Computed values

molybdenum monophosphide (MoP) [P-6m2], freestanding 0.84-nm-thick (10-10)-oriented thin film, 6 atomic layers, unlike faces with the top one P-terminated, with 9.7 F atoms/nm² adsorbed in an ordered layer on the top face, 300 K, current along [1-210] / PBEsol on rescaled r2SCAN geometries (remark: not checked against measurements) / ballistic electrical conductance per unit transverse length 7.71 G₀/nm / conductance per unit cross-section in the ballistic limit 0.716 ×10¹⁵ S/m² / per-area ballistic conductance ratio (G/A)/(G/A)_bulk 1.14 / σ/σ_bulk (same constant τ) 0.723 / ballistic conductance relative to the clean film along the same crystal direction 0.970
(000-1) surface of 4H-SiC with H adsorbed on the remaining sites, reaction H(g) + CH3* → CH4(g) (abstraction by a radical) at a surface C atom, a neighbouring C bears H, 0.98 nm² cell / rev-vdW-DF2//r2SCAN+rVV10 (remark: not checked against measurements) / adsorption energy prior to reaction (negative values indicate binding) -0.02 eV / reaction energy from separated reactants to separated products -1.01 eV / reaction energy from isolated reactants to adsorbed products (before desorption) -1.15 eV / E_des of the gas-phase product 0.15 eV
H* + SiCl* → Si* + HCl* on Mo(321) / harmonic transition-state theory on r2SCAN+rVV10//rev-vdW-DF2 (remark: the same calculation in rev-vdW-DF2 missed its lab check on barriers; the barrier may be far too high, as the path may not begin at the reactant's lowest pose; probably too high; only an estimate, as no saddle converged) / lg(kf/s⁻¹) at 200 °C, site-normalised, unit coverages -5.1 / lg(kf/s⁻¹) at 300 °C, site-normalised, unit coverages -1.6 / lg(kf/s⁻¹) at 400 °C, site-normalised, unit coverages 0.8 / log10(k_rev/s⁻¹) at 300 °C, per site at unit coverages 11.1
extra H atom at an interstitial site near the amorphous Al₂O₃/amorphous SiO₂ interface, 3.5 Å into the amorphous SiO2 from interface 2, bonded to 1 O at charge +1, bonded to 2 Al at charge -1 / HSE06 (remark: one site in one model; a metastable level; its depth differs with its charge; this method missed its lab check; includes rebonding) / charge transition level above the a-Al₂O₃ VBM for -1 → 0, at the fixed geometry of the initial charge state -0.10 eV / lattice relaxation energy following the vertical -1 → 0 transition 2.37 eV / ΔQ = (Σ mi ΔR_i²)^½ between charge states 0 and -1 13.9 amu^½ Å
layered hexagonal (held flat) Al0.67Sc0.33N with La on 16.7% of the cation sites, stress-free, one quasi-random Al24Sc16La8N48 cell / LDA (remark: not checked against measurements) / a-axis lattice parameter 3.592 Å / unit-cell dimension along the c axis 4.422 Å
[Fe(CH₃S)(H₂O)₅]²⁺(aq), octahedral, sextet, ligand bound by 1 thiol S; ligand, in any protonation state: methanethiolate / B3LYP-D4/C-PCM with no outer waters (remark: a ligand is largely a radical, so the oxidation state is only formal) / bond length r(O-H) at the H bearing the most positive charge 0.972 Å / E_ZPE 421.9 kJ/mol / CN_Fe 6
atomic Cl adsorbed on AlN(10-10), with one OH on each top Al and one H on each top N, coverage 1.08 per nm² / r2SCAN+rVV10 (remark: the surface is metastable, as it has a lower form) / energy cost of deforming the surface to its adsorbed geometry 0.17 eV / interaction energy between the deformed adsorbate and the deformed surface -1.02 eV / nonlocal correlation contribution to the adsorption energy (dispersion) -0.13 eV / zero-point vibrational energy difference upon adsorption 0.02 eV / highest-frequency harmonic mode of the adsorbate 172 cm^-1
α-quartz silicon(IV) oxide, fluorine interstitial defect next to an aluminum dopant on a silicon site, charge +1, spin 1/2, about C1 symmetry, nucleus: O with 1 Si at 1.66 Å and 1 Al at 1.74 Å, with the most spin / DD-PBE0 on HSE06 geometries (remark: a lower, rearranged state exists; HSE06, which gave the structure, may spread the hole too far) / a_iso(¹⁷O) -55.8 MHz / ¹⁷O anisotropic hfi parameter (A∥ − a)/2 -112 MHz / ∫(ρ↑ − ρ↓) dV over the atom's Voronoi cell 0.715 electrons